First-principles data

crystal  system  theory  remark  result
an In vacancy near the interface of Al2O3 on cation-terminated In0.5Ga0.5As(001)  9.3 Å into the In0.5Ga0.5As from interface 2, the lower cation-terminated (001) face of In0.5Ga0.5As against Al2O3, at a site bonded to 4 As  HISS  one site in one model; a metastable level in HSE06; the defect moves or rebonds away from this site; the same calculation in HSE06 missed its lab check  transition level above valence band of In0.5Ga0.5As (+3/+2) 0.54 eV; transition level above valence band of In0.5Ga0.5As (+2/+1) 0.06 eV; transition level above valence band of In0.5Ga0.5As (+1/-1) 0.56 eV
In on P's site near the interface of pseudomorphic In0.5Ga0.5As on InP(001)  5.2 Å into the InP from interface 1, at a site bonded to 4 In  DFT-r2SCAN  one site in one model; one charge is only metastable; the same calculation in HSE06 missed its lab check  transition level above valence band of In0.5Ga0.5As (+1/0) -0.04 eV; transition level above valence band of In0.5Ga0.5As (0/-1) 0.27 eV; transition level above valence band of In0.5Ga0.5As (-1/-2) 0.69 eV